[HSE06 ΔSCF on r²SCAN+rVV10 geometries] amorphous InGaZnO4 bearing 6.9 OH groups per square nanometer, F atom (bonded to Si, and to In of the surface) of intact adsorbed SiF4, coverage 0.86 per nm² (remark: its lab check passed, but had no case like this; one small patch, and a learned potential made the glass; the surface is metastable, as it has a lower form; a bond of the surface opens): fluorine 1s ionisation energy referred to the adsorbate-free surface's vacuum level after calibration against a single measured line = 690.35 eV